Calculated properties

[r²SCAN] orthorhombic Pt5Sb (space group No. 65) (remark: metallic, and in good metals electrons carry most of the heat): Pugh ratio (K/G) = 6.70, longitudinal wave velocity = 3.80 km s⁻¹, transverse sound velocity = 1.34 km s⁻¹, average sound velocity = 1.52 km s⁻¹, Debye temperature θ_D = 179 K, κ_L,min = 0.56 W m-1 K-1
[r²SCAN] tetragonal ZnCo3Sc4 (space group No. 123) (remark: metallic, and in good metals electrons carry most of the heat): Pugh ratio (K/G) = 1.52, longitudinal wave velocity = 5.52 km s⁻¹, transverse sound velocity = 3.27 km s⁻¹, average sound velocity = 3.62 km s⁻¹, Debye temperature θ_D = 424 K, κ_L,min = 1.0 W m-1 K-1
[r²SCAN] tetragonal Al3ZnAu4La2 (space group No. 115) (remark: metallic, and in good metals electrons carry most of the heat): Pugh ratio (K/G) = 3.09, longitudinal wave velocity = 3.86 km s⁻¹, transverse sound velocity = 1.83 km s⁻¹, average sound velocity = 2.06 km s⁻¹, Debye temperature θ_D = 223 K, κ_L,min = 0.55 W m-1 K-1
[r²SCAN] tetragonal Ir3HfY2 (space group No. 123) (remark: metallic, and in good metals electrons carry most of the heat): Pugh ratio (K/G) = 2.87, longitudinal wave velocity = 4.14 km s⁻¹, transverse sound velocity = 2.02 km s⁻¹, average sound velocity = 2.27 km s⁻¹, Debye temperature θ_D = 252 K, κ_L,min = 0.64 W m-1 K-1